According to DFT (LDA), Ge2SiN4 [Pm, No. 6] (-2% axial strain in the [010] direction) has a volume of 11.4 Å³/atom.